CuAu-I ordered In₀.₅Ga₀.₅As (space group P4̄m2, tetragonal), C–H defect pair (C_As–Hᵢ), In and Ga in alternate (001) planes (the real alloy is mostly random), charge 0, Cs symmetry, local vibrational mode: the 2nd highest of 6, a bend or wag of H across its bond to C; HSE06 at r2SCAN's lattice (remark: the structure may be metastable in r2SCAN); harmonic vibrational frequency (64-site supercell, single k-point) 850 cm-1
m-HfO₂, W–vacancy defect pair (W_Hf–V_Hf), μ_tot(q = +1) = 1 μB, μ_tot(q = 0) = 0 μB, q = 0 in a metastable atomic configuration; DFT-HSE06 (remark: one charge is never the lowest (negative U); such values missed their lab check); lattice relaxation energy in charge state +1, starting from the relaxed structure of charge state 0 1.48 eV; HR factor, q = +1, starting at the q = 0 geometry 44; effective phonon energy ħΩ in charge state +1, along the +1/0 configuration coordinate 29 meV; lattice relaxation energy in charge state 0, starting from the relaxed structure of charge state +1 1.60 eV; HR factor, q = 0, starting at the q = +1 geometry 47; effective phonon energy ħΩ in charge state 0, along the +1/0 configuration coordinate 30 meV
single Y adatom on clean TiN(100); transition-state theory on RPBE with r2SCAN+rVV10's prefactor (remark: the same calculation in r2SCAN+rVV10 missed its lab check on barriers; the program warned about an electronic state); rate constant k_hop(25 °C) per path, easiest direction 1.8e+10 s⁻¹; rate constant k_hop(100 °C) per path, easiest direction 4.2e+10 s⁻¹
monoclinic InGaZnO₄ (space group P2/m, monoclinic), N–N defect pair (N_O–N_O), Ga and Zn ordered in rows, charge -1, spin 1/2, on the O site with 2 Ga and 2 Zn at a mean 2.03 Å and the O site with 2 Ga and 2 Zn at a mean 2.03 Å, about C1 symmetry, nucleus: Zn with 1 N at 1.98 Å and 3 O at 1.98 to 2.01 Å, 1.98 Å from the atom with the most spin; r2SCAN on HSE06 geometries (remark: the isotropic part lacks core polarization); isotropic part of the zinc-67 hyperfine coupling -25.7 MHz; ⁶⁷Zn anisotropic hyperfine constant b (A∥ = a + 2b) -1.73 MHz